Calculated properties

According to r2SCAN, Cl6 Li2 Tc1 (R$\bar{3}$) has a q$_{Bader}$(Cl) of -0.59 e.